Calculated properties

## Cd$_3$Zn$_5$S$_4$Te$_4$ in P3m1, antimony atom occupying a tellurium lattice site (Sb$_\text{Te}$) (site 4 of 4), site fraction 1/12
HSE06 results
remark: doubtful
cell spin magnetic moment: 0.001 Bohr magnetons
maximum site-projected spin moment: 0.000 Bohr magnetons

## LiLa$_2$AuO$_2$Se$_2$ in P-4m2, neutral selenium on the gold site (Se$_\text{Au}$), 32 atoms per supercell
PBE0-1/3 results
cell spin magnetic moment: 1 Bohr magnetons
maximum site-projected spin moment: 0.270 Bohr magnetons

## NaCl-type tin selenide, rhodium atom occupying a tin lattice site (Rh$_\text{Sn}$), site fraction 1/27
r2SCAN+rVV10 results
remark: doubtful: the moment doesn't fit the electron count, so bands are partly filled on this k-mesh
cell spin magnetic moment: 2.002 Bohr magnetons
maximum site-projected spin moment: 1.349 Bohr magnetons

## AcZn$_2$PN$_4$ in I-42m, neutral phosphorus on the zinc site (P$_\text{Zn}$), 32 atoms per supercell
r2SCAN+D4 results
cell spin magnetic moment: 1 Bohr magnetons
maximum site-projected spin moment: 0.170 Bohr magnetons